We ran r²SCAN on Li2TiO2 (P3m1, #156) and found that its bulk modulus is 68 GPa.
We ran an optimally tuned hybrid with spin-orbit coupling on Bi2MgTiO6 (P2_1/c, #14) and found that its theoretical band gap is 3.08 eV.
When LiAu2Sb (Pmmn) is calculated with r²SCAN, the density is 11.78 g/cm³, the energy above competing phases is 84 meV/atom, the cohesive energy is 3.04 eV/atom and the states at Fermi level is 0.20 per eV per atom.
When K2GaAlSn4 (Cc) is calculated with r²SCAN, the bulk modulus is 38 GPa.